Simulation summary

When glassy 94.7HfO₂–5.3La₂O₃ (mol%) is calculated with r²SCAN+rVV10 (remark: a learned potential made the glass), the harmonic heat capacity (100 K) is 0.119 J/(g K), the harmonic heat capacity (150 K) is 0.175 J/(g K), the harmonic heat capacity (200 K) is 0.218 J/(g K), the harmonic heat capacity (250 K) is 0.251 J/(g K), the harmonic heat capacity (300 K) is 0.274 J/(g K) and the harmonic heat capacity (400 K) is 0.304 J/(g K).

We ran r²SCAN+rVV10 on glassy 75SnO₂–13.1Ga₂O₃–11.9Al₂O₃ (mol%) (remark: a learned potential made the glass) and found that its harmonic heat capacity (500 K) is 0.512 J/(g K) and its harmonic heat capacity (600 K) is 0.532 J/(g K).

We ran r²SCAN+rVV10 on glassy C₅₀Si₅₀ (ρ = 2.539 g/cm³) (remark: a learned potential made the glass; the glass is under strong stress) and found that its harmonic heat capacity (100 K) is 0.176 J/(g K), its harmonic heat capacity (150 K) is 0.357 J/(g K), its harmonic heat capacity (200 K) is 0.524 J/(g K), its harmonic heat capacity (250 K) is 0.663 J/(g K), its harmonic heat capacity (300 K) is 0.774 J/(g K) and its harmonic heat capacity (400 K) is 0.928 J/(g K).

We ran r²SCAN+rVV10 on glassy C₇₂Si₂₁H₇ (ρ = 1.979 g/cm³) (remark: a learned potential made the glass) and found that its harmonic heat capacity (500 K) is 1.16 J/(g K) and its harmonic heat capacity (600 K) is 1.27 J/(g K).